First-principles data

Compound; Case; Functional; Remark; Result
decomposition CHNH* → CNH* + H* over Al-terminated γ-TiAl(110); -; RPBE//rev-vdW-DF2; -; activation barrier from the adsorbed reactant 0.29 eV
reaction AlH3(N(CH3)3)* → AlH3* + N(CH3)3* on Mo(110) precovered with 10.7 F per nm²; 1.12 nm² of surface per periodic cell; rev-vdW-DF2; "this method missed its lab check on clean surfaces' barriers; the layer rearranges into a higher form than its reference, and a lower one may exist; an adsorbed state may be short-lived; it may split as it lands; the layer has a lower arrangement that the search missed; the barrier may be too high, as the path starts above the reactants' lowest state; only an estimate, as no saddle converged"; activation barrier from the adsorbed reactant 1.80 eV
reaction Ru(C6H6)(chd)* → Ru(cyclo[CCHCHCHCHCH])(chd)* + H* on Al-terminated RuAl(100); chd: 1,3-cyclohexadiene; optB88-vdW//rev-vdW-DF2; "the same calculation in rev-vdW-DF2 missed its lab check; the barrier may be too low, as DFT didn't follow the whole path"; "activation barrier from the adsorbed reactant 0.67 eV; energy of the transition state relative to the gas-phase reactant -0.08 eV"
the reaction CHCHC* → C2H2* + C* on Mo/N-terminated β-Mo2N(001); -; optB88-vdW//rev-vdW-DF2; "the same calculation in rev-vdW-DF2 missed its lab check; the surface itself rearranges"; activation barrier from the adsorbed reactant 0.75 eV
O-transfer step from adsorbed CH2C(O)O to the Pt(111) surface, CH2C(O)O* → CH2CO* + O*; -; r²SCAN+rVV10//rev-vdW-DF2; the same calculation in rev-vdW-DF2 missed its lab check; activation barrier from the adsorbed reactant 1.07 eV
the reaction AlH2(EtCp)* → AlH(EtCp)* + H* on Al/Co-terminated CoAl(110); -; optB88-vdW//rev-vdW-DF2; the same calculation in rev-vdW-DF2 missed its lab check; "activation barrier from the adsorbed reactant 0.06 eV; energy of the transition state relative to the gas-phase reactant -3.57 eV"
the reaction CH3N(CH)CH2CN(CH3)CH3* → CH3N(C)CH2CN(CH3)CH3* + H* on Ni(111); -; RPBE//rev-vdW-DF2; -; activation barrier from the adsorbed reactant 0.24 eV
reaction Ru(chd)(CO)2* → Ru(chd)(CO)* + CO* on Ru(0001); chd: 1,3-cyclohexadiene; rev-vdW-DF2; this method missed its lab check; activation barrier from the adsorbed reactant 0.36 eV
the reaction AlHF2* → AlF2* + H* on Al/Ir-terminated IrAl(110); -; r²SCAN+rVV10//rev-vdW-DF2; "the same calculation in rev-vdW-DF2 missed its lab check; a bond is so stretched that an adsorbate may be little more than its pieces"; activation barrier from the adsorbed reactant 0.23 eV
the reaction CNH2* → NH2* + C* on Si-terminated tetragonal MoSi2(112); -; RPBE//rev-vdW-DF2; -; activation barrier from the adsorbed reactant 1.18 eV
reaction Ni(cyclo[CCHCHCHCH])(Cp)* → Ni(Cp)* + cyclo[CCHCHCHCH]* on Si-terminated NiSi2(111); -; optB88-vdW//rev-vdW-DF2; the same calculation in rev-vdW-DF2 missed its lab check; activation barrier from the adsorbed reactant 0.25 eV
adsorbed-state dissociation Al(N(CH3)2)F2* → AlF2* + N(CH3)2* on NiAl(110) terminated by both Al and Ni; -; rev-vdW-DF2; this method missed its lab check; "activation barrier from the adsorbed reactant 0.97 eV; energy of the transition state relative to the gas-phase reactant -1.32 eV"
the reaction Co(CO)4* → Co(CO)3* + CO* on Si-terminated CoSi2(111) precovered with 16.1 Si per nm²; 1.12 nm² cell; RPBE//rev-vdW-DF2; the barrier may be too high, as the path starts above the reactants' lowest state; "activation barrier from the adsorbed reactant 0.75 eV; reverse activation barrier from the separately adsorbed products 0.03 eV; energy of the transition state relative to the gas-phase reactant 0.21 eV"
the reaction cyclo[CCHCHCHCH]* → cyclo[CCCHCHCH]* + H* on Si-terminated NbSi2(10-12); -; r²SCAN+rVV10//rev-vdW-DF2; "the same calculation in rev-vdW-DF2 missed its lab check; the surface itself rearranges"; activation barrier from the adsorbed reactant 1.19 eV
bond-breaking step that turns adsorbed CH3CNCH3 into adsorbed CH3NCCH2 plus hydrogen adatom on Al/Sc-terminated Al3Sc(111); -; RPBE//rev-vdW-DF2; -; activation barrier from the adsorbed reactant 1.01 eV
the reaction SiCl3N(C(CH3)(NCH(CH3)2))(CH(CH3)2)* → SiCl2N(C(CH3)(NCH(CH3)2))(CH(CH3)2)* + Cl* on Ni/Si-terminated NiSi(111); -; rev-vdW-DF2; "this method missed its lab check; a lower, chelated state may have been missed"; activation barrier from the adsorbed reactant 0.55 eV
elementary step RhI2* → RhI* + I* on the Si-terminated (011) surface of MnP-type RhSi (axes b < a < c); -; rev-vdW-DF2; this method missed its lab check; activation barrier from the adsorbed reactant 0.39 eV
elementary step *CCCC → 2 *C2 on the Ru/Si-terminated (110) facet of CsCl-structured RuSi; -; rev-vdW-DF2; "this method missed its lab check; the surface itself rearranges"; activation barrier from the adsorbed reactant 1.19 eV
BC* dissociation into B* and C* on the Al-terminated Al3Ti(110) surface; -; r²SCAN+rVV10//rev-vdW-DF2; "the same calculation in rev-vdW-DF2 missed its lab check; the saddle has no imaginary mode on a rigid slab; the surface itself rearranges"; activation barrier from the adsorbed reactant 2.21 eV
H-transfer step from adsorbed NH3 to the Ir(211) surface, NH3* → NH2* + H*; -; r²SCAN+rVV10//rev-vdW-DF2; the same calculation in rev-vdW-DF2 missed its lab check; "activation barrier from the adsorbed reactant 0.90 eV; energy of the transition state relative to the gas-phase reactant -0.73 eV"
the reaction SiIN(C(CH3)(NCH(CH3)2))(CH(CH3)2)* → iPr-amd* + SiI* on Ni-terminated δ-Ni2Si(100) (axes b < a < c); iPr-amd: N,N'-diisopropylacetamidinate; r²SCAN+rVV10//rev-vdW-DF2; "the same calculation in rev-vdW-DF2 missed its lab check; the surface itself rearranges; the barrier may be too low, as DFT didn't follow the whole path"; activation barrier from the adsorbed reactant 0.86 eV
on Rh(211), the step BHOC(CH3)(CHC(CH3)(O))(a) → acac(a) + BH(a); acac: acetylacetonate; r²SCAN+rVV10//rev-vdW-DF2; "the same calculation in rev-vdW-DF2 missed its lab check; a bond is so stretched that an adsorbate may be little more than its pieces; the slab's lower magnetic state isn't used; further bonds break past the saddle"; activation barrier from the adsorbed reactant 0.47 eV
the reaction CC(O)O* → CCO* + O* on Cu(111); -; optB88-vdW//rev-vdW-DF2; the same calculation in rev-vdW-DF2 missed its lab check; activation barrier from the adsorbed reactant 0.32 eV
reaction Cu(P(CH3)3)* → Cu* + P(CH3)3* on Al-terminated θ-CuAl2(001) precovered with 10.9 Al per nm²; 1.46 nm² of surface per periodic cell; r²SCAN+rVV10//rev-vdW-DF2; the same calculation in rev-vdW-DF2 missed its lab check on clean surfaces' barriers; "activation barrier from the adsorbed reactant 0.77 eV; reverse activation barrier from the separately adsorbed products 0.80 eV; energy of the transition state less that on the clean surface, both relative to the gas -0.66 eV"